We ran DFT-r2SCAN on tetragonal NaBiCr2O8 (I-4m2, No. 119) and found that its ⟨V_Bader⟩(Na) is 8.0 Å3, its ⟨V_Bader⟩(Bi) is 16.1 Å3, its ⟨V_Bader⟩(Cr) is 7.1 Å3 and its ⟨V_Bader⟩(O) is 15.9 Å3. We ran r²SCAN+rVV10 on orthorhombic BaZnAs2 (Cmcm, No. 63) and found that its ⟨V_Bader⟩(Ba) is 26.2 Å3, its ⟨V_Bader⟩(Zn) is 15.0 Å3 and its ⟨V_Bader⟩(As) is 27.6 Å3. When trigonal Au2SbTe2 (P-3m1, No. 164) is calculated with r²SCAN+rVV10, the ⟨V_Bader⟩(Au) is 22.5 Å3, the ⟨V_Bader⟩(Sb) is 22.1 Å3 and the ⟨V_Bader⟩(Te) is 30.0 Å3. We ran r²SCAN+rVV10 on orthorhombic C8H7I2NS2 (Pna21, No. 33) and found that its ⟨V_Bader⟩(C) is 10.8 Å3, its ⟨V_Bader⟩(H) is 6.8 Å3, its ⟨V_Bader⟩(N) is 11.1 Å3, its ⟨V_Bader⟩(S) is 26.7 Å3 and its ⟨V_Bader⟩(I) is 45.4 Å3. We ran DFT-r2SCAN on orthorhombic ScCoGa2 (Pnma, No. 62) and found that its ⟨V_Bader⟩(Sc) is 11.4 Å3, its ⟨V_Bader⟩(Co) is 15.6 Å3 and its ⟨V_Bader⟩(Ga) is 17.1 Å3. We ran r²SCAN+rVV10 on rhombohedral Ag6NbCl12 (R-3, No. 148) and found that its ⟨V_Bader⟩(Ag) is 19.3 Å3, its ⟨V_Bader⟩(Nb) is 11.0 Å3 and its ⟨V_Bader⟩(Cl) is 26.4 Å3. When tetragonal MgPtTeO6 (P42nm, No. 102) is calculated with DFT-r2SCAN, the ⟨V_Bader⟩(Mg) is 4.4 Å3, the ⟨V_Bader⟩(Pt) is 12.4 Å3, the ⟨V_Bader⟩(Te) is 8.8 Å3 and the ⟨V_Bader⟩(O) is 12.0 Å3. We ran r²SCAN+rVV10 on monoclinic BaRhPdBi2 (P21/m, No. 11) and found that its ⟨V_Bader⟩(Ba) is 26.2 Å3, its ⟨V_Bader⟩(Rh) is 23.3 Å3, its ⟨V_Bader⟩(Pd) is 22.4 Å3 and its ⟨V_Bader⟩(Bi) is 27.2 Å3.